{"formula": "In2Al2PSb3", "sg": "Pmm2", "xc": "DFT-PBEsol", "lowest zone-centre optic mode frequency (negative when imaginary) [1/cm]": 39.43, "isotropic average of the lattice thermal conductivity tensor at 300 K [W/(m K)]": 10.14, "direction-averaged lattice contribution to the thermal conductivity at 300 K with every element isotopically pure [W/(m K)]": 10.19}